First-principles data

Formula, Symmetry, Case, experiment, Theory, Result
rock-salt AgBr, -, "S substituting for Br (S_Br), 1 out of 16", -, DFT (PBEsol), average of the 6 shortest interatomic distances from the doping site 2.528 angstrom; lattice volume change on a per-atom basis -0.521 %
Al4CuIr, "R-3m, No. 166", "(11-20) face, 6.2 Å slab", -, DFT (PBE), specific surface energy 1.37 J m-2
AlBi2Ga, "P1, No. 1", "As substituting for Bi (As_Bi) (site 6 of 6), 1 out of 12", -, DFT (PBE), calculated occupied-unoccupied gap 0.000 eV
zinc-blende AsGa, -, "(1 1 0) face, 16.3 Å slab", "surface energy 0.76 J/m² ((110) face, fracture surface energy)", PET-OMat-S+D3(BJ) (machine-learned potential), specific surface energy 0.80 J m-2